Calculated properties

Task: estimate the r²SCAN+rVV10 result for a surface Co atom (bonded to 7 Si, and to Cl of the adsorbate; 0.5 Å below the adsorbate-free surface's top heavy atom; one of 2 alike) beside reacted SnCl4 (split into Cl2Sn (on Co and Si) and 2 × Cl (on Co and Si)) on clean Si-Co-Si trilayer-terminated CoSi2(111) (surface coverage 0.91 nm⁻²) (remark: other products may be lower).
Answer: minimum Co–Si bond length 2.24 Å, longest Co-Si bond distance 2.38 Å and Co(surface)-Cl(adsorbate) bond distance 2.40 Å